{"compound": "normal spinel MgAl2O4", "system": "Rh-on-Al substitution", "method": "DD-RSH-CAM", "remark": "this charge state isn't settled", "shortest Rh–O bond length, q = +4 [angstrom]": 1.84, "Rh dopant offset from the lattice site at q = +4 [angstrom]": 0.03, "shortest Rh–O bond length, q = +2 [angstrom]": 1.90, "Rh dopant offset from the lattice site at q = +2 [angstrom]": 0.00, "shortest Rh–O bond length, q = +1 [angstrom]": 1.94, "Rh dopant offset from the lattice site at q = +1 [angstrom]": 0.00}
{"compound": "alpha-TeO2", "system": "Rh-on-Te substitution", "method": "r²SCAN", "remark": "this charge state isn't settled", "shortest Rh–O bond length, q = 0 [angstrom]": 1.84, "Rh dopant offset from the lattice site at q = 0 [angstrom]": 0.29}